Calculations on the neutral Ga vacancy (V$_{Ga}$) (site 4 of 4) in Ga$_2$AlN$_3$ (Pm, no. 6) (48-atom simulation cell, with respect to the elemental phases) with r²SCAN+D3(BJ) (remark: doubtful: it includes the strain energy of another functional's geometry) yield a formation energy E$_f$ of 7.6 eV.
With vdW-DF-cx, we obtain for the neutral Si vacancy (V$_{Si}$) (4-fold site) in ordered Sn$_{0.5}$GeSi$_{1.5}$N$_4$ (Imm2, no. 44) (28-atom simulation cell, with respect to the elemental phases) (remark: doubtful: it includes the strain energy of another functional's geometry) a formation energy E$_f$ of 8.5 eV.
Calculations on the neutral Pd vacancy (V$_{Pd}$) (next to 12 Pd) in Pd$_7$Ge (Fm-3m, no. 225) (32-atom simulation cell, Pd-rich chemical potentials) with PBEsol yield a formation energy E$_f$ of 1.5 eV.
With r²SCAN+D4, we obtain for the neutral Bi vacancy (V$_{Bi}$) (next to 3 I, 2 S and 1 Te) in a sheet of Bi$_2$STeI$_2$ (36-atom simulation cell, with respect to the elemental phases) (remark: doubtful: it includes the strain energy of another functional's geometry) a formation energy E$_f$ of 2.3 eV.